We ran r2SCAN+SOC on InZr3C [C2/m, #12] and found that its average DOS within approximately ±0.2 eV of the Fermi level is 0.409 states/eV per atom.

We ran r2SCAN+rVV10 on the GaO(110) surface [Imm2, #44] (film 11.5 angstroms in thickness) (remark: doubtful: it includes the strain energy of another functional's geometry) and found that its surface energy is 2.2 J m⁻².